DFT results

Crystal  Symmetry  experimental value  Functional  Result
Zr2PbC MAX phase  -  density = 9.2 g/cm³ (M2AX (211 MAX phase), theoretical density from lattice parameters)  r2SCAN meta-GGA  density 8.93 g/cm³; energy above competing phases -37 meV/atom; cohesive energy 6.25 eV/atom; states at Fermi level 0.41 per eV per atom
Ba2InTaO6 (barium indium tantalum oxide)  Fm-3m, no. 225  -  r2SCAN meta-GGA  density 7.73 g/cm³; energy above competing phases -71 meV/atom; cohesive energy 6.13 eV/atom